1. triclinic C$_{12}$H$_{12}$BIN$_{8}$Pb (space group P$\bar{1}$, no. 2): r2SCAN+rVV10 bulk/shear modulus ratio 2.41, longitudinal speed of sound 2.84 km/s, v$_{t}$ 1.47 km/s, mean sound speed 1.64 km/s, Θ$_{D}$ 215 K, κ$_{min}$ 0.62 W/(m·K)
2. monoclinic Sn$_{7}$Ba$_{6}$S$_{20}$ (space group C2/c, no. 15): r2SCAN+rVV10 bulk/shear modulus ratio 2.00, longitudinal speed of sound 3.76 km/s, v$_{t}$ 2.06 km/s, mean sound speed 2.30 km/s, Θ$_{D}$ 227 K, κ$_{min}$ 0.48 W/(m·K)
3. Ti6ZnSb (space group Pm-3): r²SCAN (remark: metallic, and in good metals electrons carry most of the heat) bulk/shear modulus ratio 1.88, longitudinal speed of sound 5.78 km/s, v$_{t}$ 3.22 km/s, mean sound speed 3.59 km/s, Θ$_{D}$ 416 K, κ$_{min}$ 1.0 W/(m·K)
4. monoclinic Rh$_{3}$MnAs$_{4}$ (space group Pm, no. 6): r²SCAN (remark: metallic, and in good metals electrons carry most of the heat) bulk/shear modulus ratio 1.90, longitudinal speed of sound 4.80 km/s, v$_{t}$ 2.67 km/s, mean sound speed 2.98 km/s, Θ$_{D}$ 354 K, κ$_{min}$ 0.90 W/(m·K)
5. rhombohedral Ca$_{3}$SeF$_{3}$ (space group R$\bar{3}$, no. 148): r²SCAN bulk/shear modulus ratio 1.69, longitudinal speed of sound 5.70 km/s, v$_{t}$ 3.28 km/s, mean sound speed 3.64 km/s, Θ$_{D}$ 405 K, κ$_{min}$ 0.95 W/(m·K)
6. rhombohedral VTe$_{2}$ (space group R3m, no. 160): r2SCAN+rVV10 bulk/shear modulus ratio 1.84, longitudinal speed of sound 2.96 km/s, v$_{t}$ 1.66 km/s, mean sound speed 1.85 km/s, Θ$_{D}$ 185 K, κ$_{min}$ 0.40 W/(m·K)
7. triclinic Mn$_{2}$Fe$_{3}$CrP$_{6}$O$_{24}$ (space group P1, no. 1): r2SCAN+U bulk/shear modulus ratio 2.77, longitudinal speed of sound 7.57 km/s, v$_{t}$ 3.74 km/s, mean sound speed 4.20 km/s, Θ$_{D}$ 545 K, κ$_{min}$ 1.6 W/(m·K)
8. cubic Pt$_{3}$Zr$_{3}$As$_{4}$ (space group I$\bar{4}$3d, no. 220): r²SCAN bulk/shear modulus ratio 3.43, longitudinal speed of sound 4.53 km/s, v$_{t}$ 2.07 km/s, mean sound speed 2.34 km/s, Θ$_{D}$ 263 K, κ$_{min}$ 0.69 W/(m·K)
9. monoclinic C$_{6}$H$_{12}$ClCuNO$_{5}$ (space group Cc, no. 9): r2SCAN+rVV10 bulk/shear modulus ratio 2.43, longitudinal speed of sound 4.35 km/s, v$_{t}$ 2.24 km/s, mean sound speed 2.51 km/s, Θ$_{D}$ 367 K, κ$_{min}$ 1.2 W/(m·K)
10. orthorhombic AlNa$_{3}$P$_{2}$ (space group Ibam, no. 72): r²SCAN bulk/shear modulus ratio 1.66, longitudinal speed of sound 5.22 km/s, v$_{t}$ 3.02 km/s, mean sound speed 3.35 km/s, Θ$_{D}$ 355 K, κ$_{min}$ 0.79 W/(m·K)
11. LaYCo2Ge2C (space group Cm): r²SCAN (remark: metallic, and in good metals electrons carry most of the heat) bulk/shear modulus ratio 1.77, longitudinal speed of sound 5.02 km/s, v$_{t}$ 2.85 km/s, mean sound speed 3.17 km/s, Θ$_{D}$ 365 K, κ$_{min}$ 0.89 W/(m·K)
12. triclinic P$_{4}$S$_{10}$ (space group P$\bar{1}$, no. 2): r2SCAN+rVV10 bulk/shear modulus ratio 1.78, longitudinal speed of sound 2.93 km/s, v$_{t}$ 1.66 km/s, mean sound speed 1.85 km/s, Θ$_{D}$ 188 K, κ$_{min}$ 0.41 W/(m·K)
13. cubic TaGaSr$_{2}$O$_{6}$ (space group Fm$\bar{3}$m, no. 225): r²SCAN bulk/shear modulus ratio 1.76, longitudinal speed of sound 6.76 km/s, v$_{t}$ 3.84 km/s, mean sound speed 4.27 km/s, Θ$_{D}$ 551 K, κ$_{min}$ 1.5 W/(m·K)
14. hexagonal ZnPdTb (space group P$\bar{6}$2m, no. 189): r²SCAN (remark: metallic, and in good metals electrons carry most of the heat) bulk/shear modulus ratio 3.60, longitudinal speed of sound 3.76 km/s, v$_{t}$ 1.69 km/s, mean sound speed 1.91 km/s, Θ$_{D}$ 211 K, κ$_{min}$ 0.55 W/(m·K)
15. orthorhombic Sn$_{3}$VNb$_{12}$ (space group Pmmm, no. 47): r²SCAN (remark: metallic, and in good metals electrons carry most of the heat) bulk/shear modulus ratio 2.66, longitudinal speed of sound 5.46 km/s, v$_{t}$ 2.73 km/s, mean sound speed 3.07 km/s, Θ$_{D}$ 346 K, κ$_{min}$ 0.88 W/(m·K)
16. Ba3SrTa2O9 (space group P-3m1): r²SCAN bulk/shear modulus ratio 1.81, longitudinal speed of sound 5.13 km/s, v$_{t}$ 2.89 km/s, mean sound speed 3.22 km/s, Θ$_{D}$ 384 K, κ$_{min}$ 0.98 W/(m·K)
17. tetragonal CuPd$_{6}$W (space group P4/mmm, no. 123): r²SCAN (remark: metallic, and in good metals electrons carry most of the heat) bulk/shear modulus ratio 2.51, longitudinal speed of sound 4.94 km/s, v$_{t}$ 2.52 km/s, mean sound speed 2.82 km/s, Θ$_{D}$ 344 K, κ$_{min}$ 0.93 W/(m·K)
18. orthorhombic Ga$_{2}$PdSrSi (space group Imm2, no. 44): r²SCAN (remark: metallic, and in good metals electrons carry most of the heat) bulk/shear modulus ratio 2.05, longitudinal speed of sound 4.64 km/s, v$_{t}$ 2.52 km/s, mean sound speed 2.81 km/s, Θ$_{D}$ 312 K, κ$_{min}$ 0.75 W/(m·K)
19. BaMg2PtAg (space group I4mm): r²SCAN (remark: metallic, and in good metals electrons carry most of the heat) bulk/shear modulus ratio 2.58, longitudinal speed of sound 3.38 km/s, v$_{t}$ 1.71 km/s, mean sound speed 1.91 km/s, Θ$_{D}$ 196 K, κ$_{min}$ 0.45 W/(m·K)
20. monoclinic ScBaSe$_{3}$ (space group C2/m, no. 12): r2SCAN+rVV10 bulk/shear modulus ratio 2.00, longitudinal speed of sound 3.64 km/s, v$_{t}$ 1.99 km/s, mean sound speed 2.22 km/s, Θ$_{D}$ 215 K, κ$_{min}$ 0.45 W/(m·K)
21. tetracalcium phosphate (Ca$_{4}$O$_{9}$P$_{2}$): r²SCAN bulk/shear modulus ratio 1.89, longitudinal speed of sound 6.85 km/s, v$_{t}$ 3.82 km/s, mean sound speed 4.25 km/s, Θ$_{D}$ 536 K, κ$_{min}$ 1.4 W/(m·K)
22. orthorhombic GaSc$_{2}$Ge (space group Amm2, no. 38): r²SCAN (remark: metallic, and in good metals electrons carry most of the heat) bulk/shear modulus ratio 1.43, longitudinal speed of sound 5.97 km/s, v$_{t}$ 3.59 km/s, mean sound speed 3.97 km/s, Θ$_{D}$ 440 K, κ$_{min}$ 1.0 W/(m·K)
23. hexagonal Ga$_{9}$Ir$_{2}$Sr (space group P6/mmm, no. 191): r²SCAN (remark: metallic, and in good metals electrons carry most of the heat) bulk/shear modulus ratio 1.93, longitudinal speed of sound 4.32 km/s, v$_{t}$ 2.39 km/s, mean sound speed 2.66 km/s, Θ$_{D}$ 298 K, κ$_{min}$ 0.72 W/(m·K)
24. PdO2 (space group P-3m1): r2SCAN+rVV10 bulk/shear modulus ratio 1.58, longitudinal speed of sound 4.77 km/s, v$_{t}$ 2.79 km/s, mean sound speed 3.10 km/s, Θ$_{D}$ 413 K, κ$_{min}$ 1.2 W/(m·K)
25. CaTi(BO3)2 (space group R-3): r²SCAN bulk/shear modulus ratio 2.00, longitudinal speed of sound 8.20 km/s, v$_{t}$ 4.49 km/s, mean sound speed 5.01 km/s, Θ$_{D}$ 682 K, κ$_{min}$ 2.0 W/(m·K)
26. Sc3CoRuGa4 (space group P-6): r²SCAN (remark: metallic, and in good metals electrons carry most of the heat) bulk/shear modulus ratio 1.84, longitudinal speed of sound 5.50 km/s, v$_{t}$ 3.09 km/s, mean sound speed 3.44 km/s, Θ$_{D}$ 403 K, κ$_{min}$ 1.0 W/(m·K)
27. HfTa3Mo4 (space group P4/mmm): r²SCAN (remark: metallic, and in good metals electrons carry most of the heat) bulk/shear modulus ratio 3.92, longitudinal speed of sound 4.64 km/s, v$_{t}$ 2.03 km/s, mean sound speed 2.29 km/s, Θ$_{D}$ 265 K, κ$_{min}$ 0.73 W/(m·K)
28. tetragonal Al$_{3}$ZnPd$_{4}$Y$_{2}$ (space group P$\bar{4}$m2, no. 115): r²SCAN (remark: metallic, and in good metals electrons carry most of the heat) bulk/shear modulus ratio 8.66, longitudinal speed of sound 4.14 km/s, v$_{t}$ 1.31 km/s, mean sound speed 1.49 km/s, Θ$_{D}$ 168 K, κ$_{min}$ 0.54 W/(m·K)
29. orthorhombic TbBS$_{3}$ (space group Pna2$_{1}$, no. 33): r²SCAN bulk/shear modulus ratio 1.99, longitudinal speed of sound 4.75 km/s, v$_{t}$ 2.61 km/s, mean sound speed 2.91 km/s, Θ$_{D}$ 323 K, κ$_{min}$ 0.77 W/(m·K)
30. orthorhombic SnAu$_{3}$Mg$_{2}$Y$_{3}$ (space group Amm2, no. 38): r²SCAN (remark: metallic, and in good metals electrons carry most of the heat) bulk/shear modulus ratio 2.31, longitudinal speed of sound 3.97 km/s, v$_{t}$ 2.08 km/s, mean sound speed 2.33 km/s, Θ$_{D}$ 245 K, κ$_{min}$ 0.56 W/(m·K)
31. orthorhombic Al$_{4}$PdSr (space group Pmma, no. 51): r²SCAN (remark: metallic, and in good metals electrons carry most of the heat) bulk/shear modulus ratio 1.41, longitudinal speed of sound 5.12 km/s, v$_{t}$ 3.09 km/s, mean sound speed 3.42 km/s, Θ$_{D}$ 374 K, κ$_{min}$ 0.85 W/(m·K)
32. monoclinic In$_{2}$Sr$_{3}$ (space group C2/c, no. 15): r²SCAN (remark: metallic, and in good metals electrons carry most of the heat) bulk/shear modulus ratio 1.95, longitudinal speed of sound 3.15 km/s, v$_{t}$ 1.74 km/s, mean sound speed 1.94 km/s, Θ$_{D}$ 173 K, κ$_{min}$ 0.33 W/(m·K)